Simulation summary

r2SCAN+rVV10 gives C15H18N2O2 (P-1, triclinic) a n(N 2p) per atom summed over filled states of 3.9 and a band center ε_2p − E_VBM of occupied N states of -5.80 eV.
r2SCAN gives intermetallic ZrRhPtAu (Pmmm, orthorhombic) a n(Au 5d) per atom summed over filled states of 9.5 and a normalized first moment of the occupied Au 5d projected density of states about E_F of -5.92 eV.